Simulation summary

| Compound | Symmetry | System | Functional | Remark | Result |
|---|---|---|---|---|---|
| triclinic GeBiTe3 | P-1 | neutral point defect v_Te (6-fold site), 30-atom cell | r²SCAN+rVV10 | - | D(E) averaged from about 0.4 eV below to about 0.4 eV above EF 0.405 states/eV per atom |
| orthorhombic SiTe | Cmc2_1 | free-standing 2D crystal, 1 layer | SCAN+rVV10 | - | computed lowest direct bandgap 0.742 eV |
| tetragonal La2Ir4CuGa3 | P-4m2 | neutral point defect La_Ga (4-fold site), 30-atom cell, from the pure elements | PET-MAD-S 1.6 (machine-learned potential) | - | energy of formation 0.65 eV |
| monoclinic Sr2MnWO6 | P2_1/c | neutral point defect v_Sr, 40-atom cell, from the pure elements | HSE | not the ground state; doubtful: it includes the strain energy of another functional's geometry | energy of formation 6.56 eV |
| cubic Au12ZnCu3 | Im-3m | - | GGA-PBEsol | - | volume 15.8 Å³/atom |
| orthorhombic Sc2BiSbO8 | Cmmm | - | r²SCAN | - | conduction-band effective mass 0.32 m0 |
| LaYAuZn | F-43m | neutral La-on-Au antisite, 32-atom cell | HSE | - | D(E) averaged from about 0.4 eV below to about 0.4 eV above EF 0.668 states/eV per atom |
| hexagonal TiPdIn | P6_3/mmc | neutral point defect In_Ti, 36-atom cell | GGA-PBEsol | - | D(E) averaged from about 0.4 eV below to about 0.4 eV above EF 0.706 states/eV per atom |
| (10-10) trigonal V2W7 surface | P-3m1 | 15.2 Å film | HSE | - | WF 4.20 eV |
| Al2AsSb | Amm2 | (010) surface, 8.1 Å film | HSE | - | computed electronic band gap 0.00 eV |
| TaNbAsP | P1 | - | HSE | - | computed HOMO-LUMO energy gap ΔEHL 0.000 eV |
| V5Si3 | I4/mcm | (101) surface, 6.3 Å film | r²SCAN | - | γ_surf 2.51 J/m² |